Task: estimate the the study of adsorption in HSE06 (starting from r²SCAN's structures) result for the (110) face of La<sub>2</sub>Zr<sub>2</sub>O<sub>7</sub> (Fd-3m, No. 227).
Answer: energy of adsorption of OH from the Heyd–Scuseria–Ernzerhof (HSE06) functional -0.64 eV

Task: estimate the the study of adsorption in HSE06 (starting from r²SCAN's structures) result for the (111) face of Cu<sub>6</sub>MoO<sub>8</sub> (Pm-3, No. 200).
Answer: energy of adsorption of OH from the Heyd–Scuseria–Ernzerhof (HSE06) functional 0.31 eV

Q: What does the study of adsorption in HSE06 (starting from r²SCAN's structures) give for the (10-12) surface of Mg2CdO3 (P-3m1)?
A: The energy of adsorption of OH from the Heyd–Scuseria–Ernzerhof (HSE06) functional is 2.01 eV.

Task: estimate the the study of adsorption in HSE06 (starting from r²SCAN's structures) result for the (211) face of Cu<sub>2</sub>CdO<sub>4</sub> (I4<sub>1</sub>/a, No. 88).
Answer: energy of adsorption of OH from the Heyd–Scuseria–Ernzerhof (HSE06) functional -0.52 eV